platinum [Fm-3m, no. 225], Si on a lattice site (SiPt), 1 in 27 | optB86b-vdW | density of states within about 0.4 eV of the Fermi level 1.341 states/eV per atom
TaTiC2 [R-3m, no. 166], Mn dopant on a Ta site (MnTa) (site 1 of 2), 25% Mn | GGA-PBEsol | density of states within about 0.4 eV of the Fermi level 0.287 states/eV per atom | spin polarisation near the Fermi level -10.52 % | net spin moment of the cell 2.086 μB | largest spin moment on one atom 1.994 μB
ScPd5Si [P4/mmm] | HSE | density of states within about 0.4 eV of the Fermi level 0.149 states/eV per atom
Nb3TiCN3 [Pm-3m, no. 221], neutral Nb-on-Ti antisite defect (NbTi), 32-atom cell | HISS | density of states within about 0.4 eV of the Fermi level 0.355 states/eV per atom
Ti2CSb [R-3m, no. 166], B dopant on a C site (BC), 1 in 7 | MS1 | density of states within about 0.4 eV of the Fermi level 0.781 states/eV per atom
Pd7MgTe2 [I4/mmm, no. 139], neutral Pd self-interstitial (Pd_i), 30-atom cell | optB88-vdW | density of states within about 0.4 eV of the Fermi level 0.490 states/eV per atom
InIr4Ca2Ge3 [C222, no. 21], Ga dopant on a Ge site (GaGe) (5-fold site), 1 in 9 | r2SCAN+SOC | density of states within about 0.4 eV of the Fermi level 0.392 states/eV per atom
Al2CuCo3 [P4mm, no. 99] | AM05 | density of states within about 0.4 eV of the Fermi level 0.858 states/eV per atom | spin polarisation near the Fermi level -32.49 % | largest spin moment on one atom 1.330 μB
Bi3Ti2Cu [P-4m2, no. 115], neutral Cu-on-Bi antisite defect (CuBi) (8-fold site), 24-atom cell | GGA-PBEsol | density of states within about 0.4 eV of the Fermi level 0.847 states/eV per atom
Ga4Ir2Sr3 [C2/m, no. 12] | r2SCAN+SOC | density of states within about 0.4 eV of the Fermi level 0.568 states/eV per atom
Au4Ta [C2/m, no. 12] | v2-sregTM | density of states within about 0.4 eV of the Fermi level 0.655 states/eV per atom
CaCuF5 [C2/c] | GGA-PBEsol (remark: not the ground state) | density of states within about 0.4 eV of the Fermi level 0.297 states/eV per atom | spin polarisation near the Fermi level 52.39 % | largest spin moment on one atom 0.630 μB
WTiZrSi2 [Cmmm, no. 65] | GGA-PBEsol | density of states within about 0.4 eV of the Fermi level 0.427 states/eV per atom | shear modulus (Hill average) 121.6 GPa | Young's modulus (Hill average) 299.6 GPa | highest zone-centre vibration of the computed cell 508.4 cm⁻¹ | energy of mixing from Ti2WSi2 and Zr2WSi2 in the P4/mbm structure 25.03 meV/atom | Poisson's ratio (Hill average) 0.232
Fe2Co3Pt4 [C2/m] | HSE | density of states within about 0.4 eV of the Fermi level 0.327 states/eV per atom | spin polarisation near the Fermi level -33.26 % | largest spin moment on one atom 3.616 μB
Ti2NbHf3C6 [C2/m, no. 12], neutral Nb-on-Hf antisite defect (NbHf) (site 1 of 2), 24-atom cell | HSE | density of states within about 0.4 eV of the Fermi level 0.175 states/eV per atom
PbPtAsO6 [P312, no. 149], neutral interstitial Li (Li_i), 27-atom cell | GGA-PBEsol | density of states within about 0.4 eV of the Fermi level 0.298 states/eV per atom
Al2GaN2As [P3m1, no. 156], Zn dopant on an Al site (ZnAl) (site 3 of 4), 1 in 16 | GGA-PBEsol | density of states within about 0.4 eV of the Fermi level 0.105 states/eV per atom
PtTe [R-3m, no. 166], Sn dopant on a Pt site (SnPt), 12.5% Sn | OFR2 | density of states within about 0.4 eV of the Fermi level 0.512 states/eV per atom
ZnCoY2 [Fm-3m, no. 225], Cu dopant on a Co site (CuCo), 1 in 8 | GGA-PBEsol | density of states within about 0.4 eV of the Fermi level 0.714 states/eV per atom
A15 Nb3Ge [Pm-3n], Sc substituting for Ge, 12.5% Sc | r²SCAN | density of states within about 0.4 eV of the Fermi level 0.950 states/eV per atom
dinickel germanide [P63/mmc, no. 194], Al dopant on a Ni site (AlNi) (14-fold site), 8.33% Al | optB86b-vdW | density of states within about 0.4 eV of the Fermi level 0.477 states/eV per atom
Fe3B4 [Immm, no. 71], Ga dopant on a B site (GaB) (9-fold site), 1 in 20 | GGA-PBEsol | density of states within about 0.4 eV of the Fermi level 0.638 states/eV per atom | spin polarisation near the Fermi level -28.98 % | net spin moment of the cell 15.71 μB | largest spin moment on one atom 1.250 μB
TaW5Mo [Fmm2], V substituting for W (site 1 of 5), 5% V | vdW-DF2 | density of states within about 0.4 eV of the Fermi level 0.481 states/eV per atom
MnAl12 [Im-3], Ru substituting for Mn, 1 in 4 | GGA-PBEsol | density of states within about 0.4 eV of the Fermi level 0.295 states/eV per atom